Calculated properties

With r2SCAN+rVV10 + harmonic transition-state theory on rescaled rev-vdW-DF2 geometries and vibrations, we obtain for inward diffusion of N at the Co/Si-terminated CoSi(100) surface (1.3 N atoms/nm², from its most stable site up to 2.15 Å deep to that 2.15 to 4.3 Å deep) (remark: not checked against measurements; the slab may have a lower magnetic state; a lower route may have been missed) a log₁₀[k(200 °C)/s⁻¹] of -7.3, a log₁₀[k(300 °C)/s⁻¹] of -3.7 and a log₁₀[k(400 °C)/s⁻¹] of -1.2.
With PBEsol on r2SCAN geometries, we obtain for Os dissolved in tantalum carbide (TaC) (Fm3̄m, no. 225) (element-rich limits at μ_i = μ_i(pure element) or where a vacancy formation energy reaches zero, other compounds neglected) (remark: the same calculation in r2SCAN missed its lab check) an equilibrium E_a for Ta-vacancy-assisted diffusion from the ground-state site, Ta-rich of 7.90 eV, a Q (V_C mechanism, equilibrium, Ta-rich, from the most stable site) of 5.95 eV, a Q (V_Ta mechanism, equilibrium, C-rich, from the most stable site) of 7.47 eV and an equilibrium E_a for C-vacancy-assisted diffusion from the ground-state site, C-rich of 7.24 eV.
Calculations on cubic zinc-blende AlN with 16.7% of the cations substituted by Zn and 16.7% by Ge (zero stress, one Al₃₂Zn₈Ge₈N₄₈ special quasirandom structure (SQS)) with r2SCAN+rVV10 yield a volume/cation of 21.41 Å^3.
With HSE06 on r2SCAN+rVV10 geometries, we obtain for Pbcn-phase HfO₂ with Y and Nb substituting 6.25% and 6.25% of the cations, respectively (polar-phase (001) in-plane lattice, ε_∥ = -2%, this phase in its lowest-energy epitaxial orientation, single quasirandom Hf₂₈Y₂Nb₂O₆₄ supercell) (remark: not checked against measurements) a calculated bandgap (counting any defect levels) of 5.20 eV.
Calculations on an O atom (bonded to 1 In, 2 Ga and 1 Zn; 3.38 Å from the defect) at interstitial H (charge +1; as a hydroxyl; nearest metals Zn at 2.4 Å, Ga at 2.5 Å, Ga at 2.5 Å, In at 2.7 Å and In at 2.8 Å) in amorphous InGaZnO_x (In/Ga/Zn molar ratio 1/4/1) with LAK on r2SCAN geometries (remark: such values missed their lab check; a learned potential made the glass) yield a ¹⁷O quadrupolar coupling constant C_Q of 3.13 MHz.
Calculations on gaseous Te(NH2)(OtBu) (name: amido(tert-butoxo)tellurium) with ωB97X-D3(BJ) yield a zero-point vibrational energy (ZPVE) of 4.152 eV.
With r2SCAN+rVV10 + harmonic transition-state theory on rescaled r2SCAN geometries and vibrations, we obtain for Hᵢ migration in Ta₅N₆ (P6₃/mcm, no. 193) (without tunneling correction, parallel to [001] (fastest direction), H₂ pressure of 1 bar, dilute-solution approximation, ignoring compound precipitation) (remark: not checked against measurements; the real crystal is probably full of vacancies, unlike this ideal one) a log₁₀[Φ/(atoms m⁻¹ s⁻¹)] at 100 °C of -12.8, a log₁₀[Φ/(atoms m⁻¹ s⁻¹)] at 400 °C of 1.5 and a log₁₀[Φ/(atoms m⁻¹ s⁻¹)] at 800 °C of 8.2.
With BEEF-vdW on rev-vdW-DF2 geometries, we obtain for an ordered monolayer of the carboxylic acid C13H23F3O2 (R-COOH → RCOO* + ½ H2, R = 12,12,12-trifluorododecyl) on bare Ag(111) (3.47 molecules per nm², 1 per cell) (remark: not checked against measurements) a ΔE_rxn per molecule (vs uncoated surface + gas, negative if favourable) of -0.91 eV and a WF of the uncoated surface of 4.68 eV.
Calculations on the formation of solid MoSi₂ from Mo(C₆H₆)₂(g) and 2 SiH₄(g) with release of C₆H₆(g), 3 C₂H₂(g) and 4 H₂(g) with CCSD(T) with measured sublimation enthalpies and rev-vdW-DF2's formation energy of the solid yield an enthalpy change of the reaction at 298 K of 2.62 eV.
Calculations on the H–Zn complex (Hᵢ–Zn_In) in bixbyite indium oxide (Ia3̄, no. 206) (at the In site with 6 O neighbors (average distance 2.19 Å), spin moment 1 μB in the +1 charge state and 0 μB in the 0 charge state, with the +1 charge state in a metastable structure) with r²SCAN (remark: such values missed their lab check) yield a 1D effective phonon energy ħΩ, charge +1, +1/0 CCD of 31 meV, a Franck–Condon relaxation energy in charge state 0 after a vertical transition from charge state +1 of 0.47 eV, a Huang–Rhys S of the final charge state 0 after a vertical transition at the geometry of charge state +1 of 9.8, a 1D effective phonon energy ħΩ, charge 0, +1/0 CCD of 38 meV and a luminescence band width at 0 K for capture of an electron by the defect with charge +1 of 0.39 eV.
With rev-vdW-DF2, we obtain for the band of the antisymmetric Si-C stretch of CH3 bonded to Ru and Si (one mode per cell) at the reacting site after the step SiHMe3 → SiMe3* + H* on bare Ru(0001) (1.0 nm² cell) (remark: not checked against measurements; the product may have lower forms) a per-cell infrared absorption intensity for light polarized normal to the surface of 0.0 km/mol.
With B3LYP-D4/C-PCM with 12 explicit outer waters, we obtain for the Cd(SO₄)₂(H₂O)₄²⁻ ion in water solution (octahedral, singlet, ligand bound by 2 sulfuryl O; ligand, in any protonation state: sulfate) a mean interatomic distance from Cd to the ligand's sulfuryl O of 2.300 Å, a mean cadmium–oxygen distance for inner-sphere water ligands of 2.367 Å, a number of hydrogen bonds donated to outer-sphere water molecules of 4 and a n_HB accepted from outer-shell waters of 9.
With r2SCAN on HSE06 geometries, we obtain for the La–Ga complex (La_Hf–Ga_Hf) in ordered Hf₀.₅Zr₀.₅O₂ (Pc, no. 7) (polar orthorhombic phase, Hf and Zr in alternate (001) planes, charge -1, spin 1/2, about C1 symmetry, nucleus: La with 8 O at 2.31 to 2.93 Å, part of the defect, 4.48 Å from the atom with the most spin) (remark: this charge is never the stable one) a spin-up minus spin-down electron count in the atom's Voronoi cell of 0.019 electrons.
With DD-r2SCAN, we obtain for the vacancy–C complex (Va_O–C_Si) in α-quartz silica (P3₂21, no. 154) (total magnetic moment 0 μB for q = +2 and 1 μB for q = +1, metastable configuration at q = +2) (remark: one charge is never the lowest (negative U); such values missed their lab check) a classical (Franck-Condon) emission energy for radiative electron capture at charge +2 of 2.85 eV, a Franck-Condon photoionization energy for electron release from charge +1 of 8.32 eV, a vertical emission energy for radiative hole capture at charge state +1 of 2.26 eV and an E_abs for hole photoemission to the valence band from q = +2 (vertical) of 7.73 eV.
With r2SCAN on HSE06 geometries, we obtain for the Zr–Ca complex (Zr_Hf–Ca_Hf) in monoclinic hafnium oxide (P2₁/c, no. 14) (charge -1, spin 1/2, about C1 symmetry, nucleus: O with 1 O at 2.13 Å and 4 Hf at 2.21 to 2.34 Å, 2.13 Å from the atom with the most spin) (remark: this charge is never the stable one; in a test radical the isotropic part was over 25% off the all-electron value) an a_iso(¹⁷O) of -84.4 MHz and an axial component of the ¹⁷O hyperfine tensor, (A∥ − A_iso)/2 of -57.0 MHz.
Calculations on CH₃(ads) → CH₂(ads) + H(ads) on Si-terminated PtSi(011), axes b < a < c, at an Si precoverage of 15.8 nm⁻² (1.58 nm² surface supercell) with harmonic transition-state theory on rev-vdW-DF2 (remark: this method missed its lab check on clean surfaces' barriers; the surface itself rearranges; the layer rearranges into a lower form than its reference; the barrier may be too high, as the path starts above the reactants' lowest state; the search may have missed a lower arrangement of the layer) yield a decadic logarithm of the forward rate coefficient in s⁻¹ at 200 °C of -9.9, a decadic logarithm of the forward rate coefficient in s⁻¹ at 300 °C of -6.0 and a decadic logarithm of the forward rate coefficient in s⁻¹ at 400 °C of -3.2.